KSb2F7 (C2/m) was studied in r2SCAN, where its total magnetic moment per atom equals 0.00 μB per atom.

the potassium manganese chloride K2MnCl6 (Fm-3m) was studied in r2SCAN+U+rVV10, where its total magnetic moment per atom equals 0.00 μB per atom.